First-principles data

With binary-encounter-Bethe (BEB) theory on G0W0 levels//ωB97X-D3(BJ), we obtain for gaseous SiH2(OSiMe3) (name: dihydrido(trimethylsiloxo)silicon) (remark: not checked against measurements) an electron-impact TICS at 70 eV of 18.4 Å², an electron-impact TICS at 100 eV of 17.7 Å², an electron-impact TICS at 200 eV of 13.8 Å², an electron-impact TICS at 500 eV of 7.94 Å² and an electron-impact TICS at 1000 eV of 4.78 Å².